formula  symmetry  system  theory  result
TaCu4  I4/m  (231) surface, slab: large  the study of adsorption in BEEF-vdW (on RPBE's structures)  spread of the adsorption energy of Cl over BEEF-vdW's ensemble 0.14 eV; spread of the adsorption energy of OH over BEEF-vdW's ensemble 0.16 eV; spread of the adsorption energy of Cl less that of OH over BEEF-vdW's ensemble 0.08 eV
(001) SnTiTe surface  P4/nmm, tetragonal  slab: large  the study of adsorption in BEEF-vdW (on RPBE's structures)  spread of the adsorption energy of Cl over BEEF-vdW's ensemble 0.17 eV
(021) C49 titanium disilicide surface  Cmcm, orthorhombic  slab: large  the study of adsorption in BEEF-vdW (on RPBE's structures)  spread of the adsorption energy of Cl over BEEF-vdW's ensemble 0.14 eV; spread of the adsorption energy of OH over BEEF-vdW's ensemble 0.15 eV; spread of the adsorption energy of Cl less that of OH over BEEF-vdW's ensemble 0.09 eV
(02-21) Ti4PdTe8 surface  P-3m1, trigonal  -  the study of adsorption in BEEF-vdW (on RPBE's structures)  spread of the adsorption energy of Cl over BEEF-vdW's ensemble 0.30 eV
ReAl6  Cmcm  (111) surface, slab: large  the study of adsorption in BEEF-vdW (on RPBE's structures)  spread of the adsorption energy of Cl over BEEF-vdW's ensemble 0.17 eV; spread of the adsorption energy of OH over BEEF-vdW's ensemble 0.26 eV; spread of the adsorption energy of Cl less that of OH over BEEF-vdW's ensemble 0.14 eV
(11-21) CrTi2B6 surface  P6/mmm, hexagonal  slab: large  the study of adsorption in BEEF-vdW (on RPBE's structures)  spread of the adsorption energy of Cl over BEEF-vdW's ensemble 0.15 eV; spread of the adsorption energy of OH over BEEF-vdW's ensemble 0.25 eV; spread of the adsorption energy of Cl less that of OH over BEEF-vdW's ensemble 0.13 eV
(111) Al4Zn2Co surface  Cmcm, orthorhombic  slab: large  the study of adsorption in BEEF-vdW (on RPBE's structures)  spread of the adsorption energy of Cl over BEEF-vdW's ensemble 0.17 eV; spread of the adsorption energy of OH over BEEF-vdW's ensemble 0.25 eV; spread of the adsorption energy of Cl less that of OH over BEEF-vdW's ensemble 0.13 eV